First-principles data

When an isolated sheet of monoclinic TiPtSe2Te2 (Pm, No. 6) (N = 2 layers) is calculated with r2SCAN+D3(BJ), the average nearest-neighbor distance is 2.569 Å, the z_max − z_min of the atomic positions is 9.840 Å and the average layer spacing d_avg is 6.361 Å. When the (100) facet of tetragonal LaFe2Si2 (lanthanum iron silicide) (I4/mmm, No. 139) (t_film = 8.1 Å) is calculated with GGA-PBE (remark: doubtful), the average nearest-neighbor distance is 2.409 Å, the separation of the film's two opposite outermost atomic planes is 6.231 Å and the shortest nearest-neighbor distance is 2.235 Å.